{"formula": "C6H7N3", "sg": "P21/c", "xc": "r2SCAN+rVV10", "electrons per atom (filled shells, C 2p)": 2.7, "band centre from the valence band top (filled shells, C 2p) [eV]": -5.35, "electrons per atom (filled shells, H 1s)": 0.6, "band centre from the valence band top (filled shells, H 1s) [eV]": -5.55, "electrons per atom (filled shells, N 2p)": 3.3, "band centre from the valence band top (filled shells, N 2p) [eV]": -3.76}
{"formula": "KMgCrF6", "sg": "P-31c", "xc": "r2SCAN+U", "electrons per atom (filled shells, K 3p)": 6.0, "band centre from the valence band top (filled shells, K 3p) [eV]": -10.77, "electrons per atom (filled shells, Cr 3d)": 3.9, "band centre from the valence band top (filled shells, Cr 3d) [eV]": -1.95, "electrons per atom (filled shells, F 2p)": 5.7, "band centre from the valence band top (filled shells, F 2p) [eV]": -3.51}
{"formula": "C22H28N2O6", "sg": "P-1", "xc": "r2SCAN+rVV10", "electrons per atom (filled shells, N 2p)": 3.9, "band centre from the valence band top (filled shells, N 2p) [eV]": -7.52}
{"formula": "Pb2BiAuTe2S3", "sg": "Pmmn", "xc": "r2SCAN+rVV10", "electrons per atom (filled shells, S 3p)": 4.7, "band centre from the Fermi level (filled shells, S 3p) [eV]": -3.02}
{"formula": "RbNaI2", "sg": "R-3m", "xc": "r2SCAN+rVV10", "electrons per atom (filled shells, Rb 4p)": 6.0, "band centre from the valence band top (filled shells, Rb 4p) [eV]": -9.56, "electrons per atom (filled shells, I 5p)": 5.7, "band centre from the valence band top (filled shells, I 5p) [eV]": -0.70}
{"formula": "ErCuSb2", "sg": "P4/nmm", "xc": "DFT-r2SCAN", "electrons per atom (filled shells, Sb 5p)": 3.6, "band centre from the Fermi level (filled shells, Sb 5p) [eV]": -3.34}
{"formula": "Bi6WO12", "sg": "R-3", "xc": "DFT-r2SCAN", "electrons per atom (filled shells, Bi 6s)": 1.7, "band centre from the valence band top (filled shells, Bi 6s) [eV]": -8.10, "electrons per atom (filled shells, Bi 6p)": 1.3, "band centre from the valence band top (filled shells, Bi 6p) [eV]": -3.61, "electrons per atom (filled shells, W 5d)": 3.1, "band centre from the valence band top (filled shells, W 5d) [eV]": -4.45}
{"formula": "Ni2CoTe4", "sg": "Imma", "xc": "DFT-r2SCAN", "electrons per atom (filled shells, Te 5p)": 4.3, "band centre from the Fermi level (filled shells, Te 5p) [eV]": -3.83}
{"formula": "LaYRuPd", "sg": "F-43m", "xc": "DFT-r2SCAN", "electrons per atom (filled shells, Ru 4d)": 7.5, "band centre from the Fermi level (filled shells, Ru 4d) [eV]": -1.40, "electrons per atom (filled shells, Pd 4d)": 9.2, "band centre from the Fermi level (filled shells, Pd 4d) [eV]": -3.21}
{"formula": "CaLa5Ga6", "sg": "Cmmm", "xc": "DFT-r2SCAN", "electrons per atom (filled shells, Ga 4p)": 2.0, "band centre from the Fermi level (filled shells, Ga 4p) [eV]": -1.43}
{"formula": "Lu2Ni3Si5", "sg": "Ibam", "xc": "DFT-r2SCAN", "electrons per atom (filled shells, Si 3p)": 2.9, "band centre from the Fermi level (filled shells, Si 3p) [eV]": -4.57}
{"formula": "NiSb2O6", "sg": "P321", "xc": "r2SCAN+U", "electrons per atom (filled shells, O 2p)": 5.1, "band centre from the valence band top (filled shells, O 2p) [eV]": -3.16}
{"formula": "C16H14Cu2I2N4S2", "sg": "P21/c", "xc": "r2SCAN+rVV10", "electrons per atom (filled shells, Cu 3d)": 9.8, "band centre from the valence band top (filled shells, Cu 3d) [eV]": -1.31, "electrons per atom (filled shells, C 2p)": 2.6, "band centre from the valence band top (filled shells, C 2p) [eV]": -6.19, "electrons per atom (filled shells, N 2p)": 3.3, "band centre from the valence band top (filled shells, N 2p) [eV]": -5.35}
{"formula": "Er3FeSi3", "sg": "C2/m", "xc": "DFT-r2SCAN", "electrons per atom (filled shells, Er 5d)": 2.2, "band centre from the Fermi level (filled shells, Er 5d) [eV]": -2.27, "electrons per atom (filled shells, Fe 3d)": 6.8, "band centre from the Fermi level (filled shells, Fe 3d) [eV]": -2.30, "electrons per atom (filled shells, Si 3p)": 3.0, "band centre from the Fermi level (filled shells, Si 3p) [eV]": -2.88}
{"formula": "AuAsTe", "sg": "Pca21", "xc": "r2SCAN+rVV10", "electrons per atom (filled shells, Te 5s)": 1.9, "band centre from the valence band top (filled shells, Te 5s) [eV]": -11.57, "electrons per atom (filled shells, Te 5p)": 4.2, "band centre from the valence band top (filled shells, Te 5p) [eV]": -3.26}
{"formula": "BaPdZnSi2", "sg": "I-4m2", "xc": "DFT-r2SCAN", "electrons per atom (filled shells, Si 3p)": 3.4, "band centre from the Fermi level (filled shells, Si 3p) [eV]": -2.72}
{"formula": "CaCu2SiSe4", "sg": "I-42m", "xc": "DFT-r2SCAN", "electrons per atom (filled shells, Cu 3d)": 9.8, "band centre from the valence band top (filled shells, Cu 3d) [eV]": -1.74, "electrons per atom (filled shells, Si 3p)": 2.3, "electrons per atom (filled shells, Se 4p)": 4.8, "band centre from the valence band top (filled shells, Se 4p) [eV]": -3.56}
{"formula": "IrSi3As2", "sg": "P1", "xc": "DFT-r2SCAN", "electrons per atom (filled shells, As 4p)": 3.5, "band centre from the valence band top (filled shells, As 4p) [eV]": -3.55}
{"formula": "LaAg2In3", "sg": "Immm", "xc": "DFT-r2SCAN", "electrons per atom (filled shells, In 5s)": 1.2, "band centre from the Fermi level (filled shells, In 5s) [eV]": -5.48, "electrons per atom (filled shells, In 5p)": 2.1, "band centre from the Fermi level (filled shells, In 5p) [eV]": -2.66}
{"formula": "Ce3CmZr4O14", "sg": "R-3m", "xc": "r2SCAN+U", "electrons per atom (filled shells, Ce 5d)": 1.1, "band centre from the valence band top (filled shells, Ce 5d) [eV]": -5.00, "electrons per atom (filled shells, Ce 4f)": 1.2, "band centre from the valence band top (filled shells, Ce 4f) [eV]": -0.40, "electrons per atom (filled shells, Cm 6d)": 1.1, "band centre from the valence band top (filled shells, Cm 6d) [eV]": -4.99}
{"formula": "MgRh4Sn3", "sg": "I4/mmm", "xc": "DFT-r2SCAN", "electrons per atom (filled shells, Rh 4d)": 8.6, "band centre from the Fermi level (filled shells, Rh 4d) [eV]": -2.84, "electrons per atom (filled shells, Sn 5s)": 1.3, "band centre from the Fermi level (filled shells, Sn 5s) [eV]": -8.85, "electrons per atom (filled shells, Sn 5p)": 2.7, "band centre from the Fermi level (filled shells, Sn 5p) [eV]": -4.59}
{"formula": "Ta2MnCo3", "sg": "R-3m", "xc": "DFT-r2SCAN", "electrons per atom (filled shells, Ta 5d)": 4.1, "band centre from the Fermi level (filled shells, Ta 5d) [eV]": -2.76, "electrons per atom (filled shells, Mn 3d)": 5.8, "band centre from the Fermi level (filled shells, Mn 3d) [eV]": -2.63, "electrons per atom (filled shells, Co 3d)": 7.8, "band centre from the Fermi level (filled shells, Co 3d) [eV]": -2.34}
{"formula": "Ba2CoPtN", "sg": "P4/mmm", "xc": "DFT-r2SCAN", "electrons per atom (filled shells, N 2p)": 4.5, "band centre from the Fermi level (filled shells, N 2p) [eV]": -3.32}
{"formula": "Mn2GeC", "sg": "P63/mmc", "xc": "DFT-r2SCAN", "electrons per atom (filled shells, C 2p)": 3.4, "band centre from the Fermi level (filled shells, C 2p) [eV]": -5.26}